First-principles data

crystal & symmetry & functional & remark & result \\
\hline
CrF₃ & R3̄c, No. 167 & HSE & without scattering by spins & 300 K lattice thermal conductivity (LTC) along a from the Peierls–Boltzmann equation using HSE06 10.99 W/m·K; lattice contribution to the thermal conductivity along b at 300 K (Boltzmann transport, HSE06 hybrid functional) 10.99 W/m·K; lattice thermal cond. κ_latt ∥ c (T = 300 K, HSE06, Boltzmann eq.) 17.69 W/m·K; average lattice thermal conductivity without isotope scattering at 300 K from the Boltzmann transport equation using HSE06 13.25 W/m·K; HSE06 BTE lattice thermal conductivity κ_L in the best-conducting direction at 300 K 17.69 W/m·K \\
Cd₆PtO₈ & Fm3̄m, No. 225 & HSE & - & 300 K lattice thermal conductivity (LTC) along a from the Peierls–Boltzmann equation using HSE06 4.70 W/m·K; lattice contribution to the thermal conductivity along b at 300 K (Boltzmann transport, HSE06 hybrid functional) 4.70 W/m·K; lattice thermal cond. κ_latt ∥ c (T = 300 K, HSE06, Boltzmann eq.) 4.70 W/m·K; phonon mean free path at which the normalized cumulative κ_L reaches 0.5 (BTE with HSE06, T = 300 K) 50.2 nm; average lattice thermal conductivity without isotope scattering at 300 K from the Boltzmann transport equation using HSE06 4.73 W/m·K; relative contribution of four-phonon processes to the scattering of heat-carrying modes at 300 K, from the Boltzmann transport equation with HSE06 9.8 % \\
AgSnON & Pmc2₁, No. 26 & HSE & - & 300 K lattice thermal conductivity (LTC) along a from the Peierls–Boltzmann equation using HSE06 8.69 W/m·K; lattice contribution to the thermal conductivity along b at 300 K (Boltzmann transport, HSE06 hybrid functional) 4.88 W/m·K; lattice thermal cond. κ_latt ∥ c (T = 300 K, HSE06, Boltzmann eq.) 8.15 W/m·K; phonon mean free path at which the normalized cumulative κ_L reaches 0.5 (BTE with HSE06, T = 300 K) 26.4 nm; average lattice thermal conductivity without isotope scattering at 300 K from the Boltzmann transport equation using HSE06 7.34 W/m·K; relative contribution of four-phonon processes to the scattering of heat-carrying modes at 300 K, from the Boltzmann transport equation with HSE06 23.4 % \\
alpha-BaZn₂As₂ & - & HSE & - & 300 K lattice thermal conductivity (LTC) along a from the Peierls–Boltzmann equation using HSE06 1.60 W/m·K; lattice contribution to the thermal conductivity along b at 300 K (Boltzmann transport, HSE06 hybrid functional) 2.79 W/m·K; lattice thermal cond. κ_latt ∥ c (T = 300 K, HSE06, Boltzmann eq.) 1.78 W/m·K; phonon mean free path at which the normalized cumulative κ_L reaches 0.5 (BTE with HSE06, T = 300 K) 24.7 nm; average lattice thermal conductivity without isotope scattering at 300 K from the Boltzmann transport equation using HSE06 2.07 W/m·K; relative contribution of four-phonon processes to the scattering of heat-carrying modes at 300 K, from the Boltzmann transport equation with HSE06 6.7 % \\
La₂SiO₅ & P2₁/c, No. 14 & HSE & - & 300 K lattice thermal conductivity (LTC) along a from the Peierls–Boltzmann equation using HSE06 2.97 W/m·K; lattice contribution to the thermal conductivity along b at 300 K (Boltzmann transport, HSE06 hybrid functional) 2.54 W/m·K; lattice thermal cond. κ_latt ∥ c (T = 300 K, HSE06, Boltzmann eq.) 3.31 W/m·K; phonon mean free path at which the normalized cumulative κ_L reaches 0.5 (BTE with HSE06, T = 300 K) 31.8 nm; average lattice thermal conductivity without isotope scattering at 300 K from the Boltzmann transport equation using HSE06 2.99 W/m·K; relative contribution of four-phonon processes to the scattering of heat-carrying modes at 300 K, from the Boltzmann transport equation with HSE06 4.5 % \\
Sc2SeS2 & Immm & HSE & - & 300 K lattice thermal conductivity (LTC) along a from the Peierls–Boltzmann equation using HSE06 12.42 W/m·K; lattice contribution to the thermal conductivity along b at 300 K (Boltzmann transport, HSE06 hybrid functional) 9.53 W/m·K; lattice thermal cond. κ_latt ∥ c (T = 300 K, HSE06, Boltzmann eq.) 6.95 W/m·K; phonon mean free path at which the normalized cumulative κ_L reaches 0.5 (BTE with HSE06, T = 300 K) 34.3 nm; average lattice thermal conductivity without isotope scattering at 300 K from the Boltzmann transport equation using HSE06 9.75 W/m·K; relative contribution of four-phonon processes to the scattering of heat-carrying modes at 300 K, from the Boltzmann transport equation with HSE06 14.3 % \\
PbSc2Te4 & P2/m & HSE & - & 300 K lattice thermal conductivity (LTC) along a from the Peierls–Boltzmann equation using HSE06 1.29 W/m·K; lattice contribution to the thermal conductivity along b at 300 K (Boltzmann transport, HSE06 hybrid functional) 1.62 W/m·K; lattice thermal cond. κ_latt ∥ c (T = 300 K, HSE06, Boltzmann eq.) 0.99 W/m·K; phonon mean free path at which the normalized cumulative κ_L reaches 0.5 (BTE with HSE06, T = 300 K) 11.0 nm; average lattice thermal conductivity without isotope scattering at 300 K from the Boltzmann transport equation using HSE06 1.27 W/m·K; relative contribution of four-phonon processes to the scattering of heat-carrying modes at 300 K, from the Boltzmann transport equation with HSE06 13.0 % \\
CaZrGeO₅ & P1̄, No. 2 & HSE & - & 300 K lattice thermal conductivity (LTC) along a from the Peierls–Boltzmann equation using HSE06 2.18 W/m·K; lattice contribution to the thermal conductivity along b at 300 K (Boltzmann transport, HSE06 hybrid functional) 2.34 W/m·K; lattice thermal cond. κ_latt ∥ c (T = 300 K, HSE06, Boltzmann eq.) 2.28 W/m·K; phonon mean free path at which the normalized cumulative κ_L reaches 0.5 (BTE with HSE06, T = 300 K) 3.1 nm; average lattice thermal conductivity without isotope scattering at 300 K from the Boltzmann transport equation using HSE06 2.31 W/m·K; relative contribution of four-phonon processes to the scattering of heat-carrying modes at 300 K, from the Boltzmann transport equation with HSE06 15.5 % \\
CdP₄ & P2₁/c, No. 14 & HSE & - & 300 K lattice thermal conductivity (LTC) along a from the Peierls–Boltzmann equation using HSE06 0.56 W/m·K; lattice contribution to the thermal conductivity along b at 300 K (Boltzmann transport, HSE06 hybrid functional) 1.31 W/m·K; lattice thermal cond. κ_latt ∥ c (T = 300 K, HSE06, Boltzmann eq.) 1.15 W/m·K; phonon mean free path at which the normalized cumulative κ_L reaches 0.5 (BTE with HSE06, T = 300 K) 2.4 nm; average lattice thermal conductivity without isotope scattering at 300 K from the Boltzmann transport equation using HSE06 1.01 W/m·K; relative contribution of four-phonon processes to the scattering of heat-carrying modes at 300 K, from the Boltzmann transport equation with HSE06 23.9 % \\
Cu₂HgIn₂S₅ & Cm, No. 8 & HSE & - & 300 K lattice thermal conductivity (LTC) along a from the Peierls–Boltzmann equation using HSE06 1.58 W/m·K; lattice contribution to the thermal conductivity along b at 300 K (Boltzmann transport, HSE06 hybrid functional) 2.33 W/m·K; lattice thermal cond. κ_latt ∥ c (T = 300 K, HSE06, Boltzmann eq.) 1.71 W/m·K; phonon mean free path at which the normalized cumulative κ_L reaches 0.5 (BTE with HSE06, T = 300 K) 58.6 nm; average lattice thermal conductivity without isotope scattering at 300 K from the Boltzmann transport equation using HSE06 1.88 W/m·K; relative contribution of four-phonon processes to the scattering of heat-carrying modes at 300 K, from the Boltzmann transport equation with HSE06 27.6 % \\
MgCdGe₂P₄ & I4̄, No. 82 & HSE & - & 300 K lattice thermal conductivity (LTC) along a from the Peierls–Boltzmann equation using HSE06 14.91 W/m·K; lattice contribution to the thermal conductivity along b at 300 K (Boltzmann transport, HSE06 hybrid functional) 14.91 W/m·K; lattice thermal cond. κ_latt ∥ c (T = 300 K, HSE06, Boltzmann eq.) 14.13 W/m·K; phonon mean free path at which the normalized cumulative κ_L reaches 0.5 (BTE with HSE06, T = 300 K) 323.8 nm; average lattice thermal conductivity without isotope scattering at 300 K from the Boltzmann transport equation using HSE06 15.34 W/m·K; relative contribution of four-phonon processes to the scattering of heat-carrying modes at 300 K, from the Boltzmann transport equation with HSE06 8.0 % \\
AgInSeS & I212121 & HSE & - & 300 K lattice thermal conductivity (LTC) along a from the Peierls–Boltzmann equation using HSE06 1.08 W/m·K; lattice contribution to the thermal conductivity along b at 300 K (Boltzmann transport, HSE06 hybrid functional) 1.48 W/m·K; lattice thermal cond. κ_latt ∥ c (T = 300 K, HSE06, Boltzmann eq.) 1.45 W/m·K; phonon mean free path at which the normalized cumulative κ_L reaches 0.5 (BTE with HSE06, T = 300 K) 56.5 nm; average lattice thermal conductivity without isotope scattering at 300 K from the Boltzmann transport equation using HSE06 1.34 W/m·K; relative contribution of four-phonon processes to the scattering of heat-carrying modes at 300 K, from the Boltzmann transport equation with HSE06 30.6 % \\